SrPt2As2 in P21/c was studied in r2SCAN, where its enthalpy of formation equals -0.9 eV per atom.
WNi2Pt2 in C2/m was studied in r2SCAN, where its elastic tensor component C46 equals -7.4 GPa.